According to HSE06+SOC, holes in Ba3MoO6 (P21/c) (remark: The holes are so heavy that they may hop rather than move in bands, which the calculation assumes) has a thermoelectric power at 300 K and a carrier density of 1e+18 cm⁻³ of 749 μV/K, a thermoelectric power at 300 K and a carrier density of 1e+19 cm⁻³ of 551 μV/K, a thermoelectric power at 300 K and a carrier density of 1e+20 cm⁻³ of 353 μV/K and a thermoelectric power at 300 K and a carrier density of 1e+21 cm⁻³ of 160 μV/K.
At the r²SCAN level, ZnHg2S3 (P3m1, #156) (remark: signs depend on the cell's orientation) shows a piezoelectric constant e15 of -0.29 C/m2, a piezoelectric constant e22 of -0.39 C/m2, a piezoelectric constant e31 of -0.27 C/m2 and a piezoelectric constant e33 of 0.50 C/m2.
According to r2SCAN+SOC, AgPS3 (C2/m) has a 900 K intrinsic carrier concentration of 2.9e+16 per cm³.
According to r²SCAN, Bi5Y3O12 (I-43m, #217) has a wavenumber of the most intense Raman band of 577 cm-1, a percentage contribution of the strongest mode to the total integrated Raman intensity of 21, a scattering efficiency per unit path length and solid angle of the strongest Raman peak of 490 ×10⁻⁹ per cm per sr, a Raman scattering efficiency dS/dΩ summed over all modes of 2300 ×10⁻⁹ per cm per sr and a ⟨ε_∞⟩ of 4.86.
According to r²SCAN, Cu2SrGeS4 (P3_221, #154) has a minimum Ge–S interatomic distance of 2.23 Å, a minimum Cu–S interatomic distance of 2.29 Å and a minimum Sr–S interatomic distance of 3.11 Å.
According to r²SCAN, BeLi2SiO4 (C222_1, #20) (600 K) has a third- to second-order force ratio F_3/F_2 in percent at classical thermal displacements of 22, a four-phonon scattering as a percentage of all scattering of heat-carrying phonons of 10 and a Wigner coherence term as a percentage of total κ_L of 15.
At the r²SCAN level, ScRu6P4 (P-6m2) shows a T_c assuming an effective Coulomb repulsion μ* of 0.10 of 1.6 K and a T_c assuming an effective Coulomb repulsion μ* of 0.16 of 0.34 K.
According to r2SCAN+U, Ba4MnSb3O12 (Im-3m) has an average phonon frequency of the Ba atoms of 103 cm-1, an average phonon frequency of the Mn atoms of 192 cm-1, an average phonon frequency of the Sb atoms of 219 cm-1 and an average phonon frequency of the O atoms of 331 cm-1.
According to r2SCAN+U, Mn2GeO4 (Pbam) (at 300 K) has a lattice thermal conductivity along the a axis within a single 100 nm grain of 5.3 W/m-K, an intragranular κ_lat along the b axis (grain size 100 nm) of 4.7 W/m-K and a c-axis lattice thermal conductivity of a single 100 nm grain of 9.2 W/m-K.
According to r2SCAN+SOC, electrons in the conduction band of AlIn2AsSe3 (Cm, #8) has a peak τ-scaled power factor σS²/τ at 300 K of 1.8 ×10¹⁰ W/(m K² s), a peak τ-scaled power factor σS²/τ at 600 K of 6.5 ×10¹⁰ W/(m K² s) and a peak τ-scaled power factor σS²/τ at 900 K of 15 ×10¹⁰ W/(m K² s).
According to r²SCAN, AgAlO2 (Pna21) (at 300 K) has a third- to second-order force ratio F_3/F_2 in percent at classical thermal displacements of 17, a four-phonon scattering as a percentage of all scattering of heat-carrying phonons of 28 and a Wigner coherence term as a percentage of total κ_L of 28.
According to r²SCAN, SbBO3 (Cc, #9) (remark: signs depend on the cell's orientation) has a second harmonic generation (SHG) coefficient d33 of 6.28 pm/V, a second harmonic generation (SHG) coefficient d12 of 3.67 pm/V, a second harmonic generation (SHG) coefficient d31 of 3.03 pm/V, a second harmonic generation (SHG) coefficient d32 of 1.14 pm/V, a second harmonic generation (SHG) coefficient d11 of -0.48 pm/V and a second harmonic generation (SHG) coefficient d13 of -0.20 pm/V.